formula  method  remark  σ(ΔE) over sites per H for vacancy filling from H₂(g), q_empty = 0, q_filled = +1, EF = E_CBM [eV]
V_O filled by one H in amorphous In-W-O, In:W = 5:1  DD-PBE0  a learned potential made the glass; not checked against measurements  1.04